| Crystal | Symmetry | Theory | Wavelength (dip in reflectance) [nm] | Reflectance (dip in reflectance) [%] |
|---|---|---|---|---|
| rock-salt europium telluride | Fm-3m | r2SCAN+rVV10 | 740 | 18 |
| LiPaIr | P4/nmm | DFT (r2SCAN) | 580 | 42 |
| LaNiZn2 | R3m | DFT (r2SCAN) | 550 | 51 |
| La4SiAs2 | I-42d | r2SCAN+rVV10 | 600 | 31 |
| Zr5Ru4Au | P4/mmm | DFT (r2SCAN) | 460 | 45 |
| Y6P2Te3Se | C2/m | r2SCAN+rVV10 | 630 | 22 |
| NbMoZn4 | F-43m | DFT (r2SCAN) | 660 | 52 |
| SrAlSi | I41md | DFT (r2SCAN) | 490 | 35 |
| D03 Ta3W | - | DFT (r2SCAN) | 570 | 44 |
| Sr2ScPt4Sn3 | P-4m2 | DFT (r2SCAN) | 440 | 41 |
| Ti2GeC | R-3m | DFT (r2SCAN) | 610 | 47 |
| Zr5Ru6Sn | Immm | DFT (r2SCAN) | 510 | 49 |